First-principles data

Calculations on ordered In<sub>0.5</sub>Ga<sub>0.25</sub>Al<sub>0.25</sub>Sb<sub>0.375</sub>As<sub>0.625</sub> (space group Cm, #8) with GGA-PBE yield a mixing energy relative to In<sub>2</sub>GaAlSb<sub>4</sub> and In<sub>2</sub>GaAlAs<sub>4</sub> in the R3m structure of 14.46 meV/atom.